DFT results

r2SCAN molecular dynamics gives the recoil ejection of Hf from the surface of fluorinated monoclinic HfO2(001), with 7.6 bridging F per nm² (kick along the outward normal to the Hf atom, which has 4 Hf-O and 2 Hf-F bonds to the surface and lies 1.13 Å below the highest atom, 1.06 nm² cell at 0 K, one trajectory after a recoil of 17.35 eV) (remark: may be off, as the trajectory didn't conserve energy well) an upward displacement of the Hf atom at 138.08 fs of 3.51 angstrom, an upward displacement of the Hf atom at 181.38 fs of 4.01 angstrom, an upward displacement of the Hf atom at 225.27 fs of 4.52 angstrom, an upward displacement of the Hf atom at 278.78 fs of 5.01 angstrom, an upward displacement of the Hf atom at 330.17 fs of 5.52 angstrom and an upward displacement of the Hf atom at 371.67 fs of 6.03 angstrom.